{"formula": "Sc5InN6", "sg": "P2/m", "xc": "GGA-PBEsol", "CBM effective mass [mₑ]": 0.25}